Simulation summary

formula	space group	system	functional	remark	result
Cd3MgS3Se	P3m1	-	PBEsol	-	hole effective mass (harmonic mean over directions) 0.366 m_0
Sn2ZrTiO6	P4/mmm	-	mBJ	-	hole effective mass (harmonic mean over directions) 0.443 m_0
TaNbSe2S2I4	-	free-standing 2D crystal	PBEsol	doubtful	hole effective mass (harmonic mean over directions) 1.488 m_0
Al2SeS	P3m1	+4.5% biaxial strain in the (0001) plane, other dimensions held	r2SCAN+D3(BJ)	-	hole effective mass (harmonic mean over directions) 0.691 m_0; half-trace of the in-plane stress tensor (compression negative) 5.293 GPa